Computed values

Q: What does r2SCAN give for Al3Ge2RuY3 in P-62m, hexagonal?
A: The absorptive part of the interband relative permittivity at 0.5 eV is 12, the absorptive part of the interband relative permittivity at 0.75 eV is 16, the absorptive part of the interband relative permittivity at 1 eV is 18, the absorptive part of the interband relative permittivity at 1.25 eV is 19, the absorptive part of the interband relative permittivity at 1.5 eV is 20 and the absorptive part of the interband relative permittivity at 2 eV is 18.

Q: What does r2SCAN give for BaGa4Pt3 in P4/mmm, tetragonal?
A: The density of electronic states at εF is 0.43 per eV per atom.